Q: What does RPBE//r2SCAN+rVV10 give for the etch step (*Si)2(*SiCl)SnCl → the surface without it + SnCl2(g) (SnCl2 leaving, with its neighbour's Cl; Sn in place of the reacting Si atom) on Cl/Si(100)-(2×1) with Cl-Si-Si-Cl dimers (cell area 1.18 nm²) (remark: not checked against measurements; for the first to leave a perfect terrace)?
A: The reaction energy (to the adsorbed products, before desorption) is 3.31 eV.

Task: estimate the PBEsol result for polar orthorhombic (Pca21) ZrO2 with Sc on 3.12% of the cation sites and Cl on 1.56% of the anion sites (stress-free, one SQS (Zr31ScO63Cl), homogeneous switching, polar layers become spacers and spacers become polar) (remark: not checked against measurements).
Answer: energy of the reversed state relative to the start, with the dopants left in place 28.1 meV per formula unit and spontaneous polarization (half the charge switched along c) 50.9 μC/cm²

Q: What does r2SCAN+rVV10 give for a C atom (bonded to H, O and 2 C) of intact adsorbed AlMe2(OiPr) on bare monoclinic HfO2(-111) (coverage 0.76 per nm²)?
A: The bond length C-H is 1.11 Å, the bond length C-O is 1.45 Å, the bond length C-C is 1.52 Å and the height above the adsorbate-free surface's top heavy atom is 1.6 Å.

Q: What does PBEsol on HSE06 geometries give for Mn on Ga's site in β-Ga2O3 (space group C2/m) (charge -1, spin 5/2, on the Ga site with 6 O at a mean 2.00 Å, about Cs symmetry, nucleus: Mn with 6 O at 2.06 to 2.25 Å, part of the defect and with the most spin)?
A: The net spin on the atom (in its Voronoi cell) is 4.467 electrons.